Formula, Space group, System, Functional, Remark, ²⁷Al isotropic hyperfine coupling constant [MHz], ²⁷Al dipolar hyperfine coupling b (A∥ = a_iso + 2b) [MHz]
alpha-Al2O3, #167, "O-site C, charge 0, spin 1, about C2 symmetry, nucleus: Al with 5 O at 1.83 to 2.06 Å and 1 C at 2.09 Å, 2.09 Å from the atom with the most spin, mean of 2 alike", PBEsol on HSE06 geometries, the isotropic part lacks core polarization, 39.7, 6.00
AlN, -, "O in an interstitial position, charge -1, spin 1/2, about Cs symmetry, nucleus: Al with 5 N at 1.92 to 2.05 Å, 2.05 Å from the atom with the most spin", HSE06, this charge is never the stable one; the isotropic part lacks core polarization, -17.2, 5.10